Computed values

According to LDA, NbLa₃O₇ [Cmcm, #63] (uniaxially strained by -2.4% along [100]) (remark: doubtful) has an electron band mass of 1.37 m₀.

According to PET-MAD-S 1.6 (machine-learned potential), Ag₂Ba₂CSe [P-6m2, #187] (at p = 1 GPa) has an average volume per atom of 25 Å3/atom.

According to WC, Co₃Ir [P-6m2, #187] ((0001) biaxial strain, ε = +1%) has a net magnetization of 1.2 μ_B/atom.

At the WC level, zinc blende GeC ((110) biaxial strain, ε = -1.5%) shows a hole effective mass (harmonic mean over directions) of 0.346 m₀, an E_strained − E_unstrained of 7.298 meV per atom and an average of the two in-plane principal stresses (tension taken as positive) of -6.681 GPa.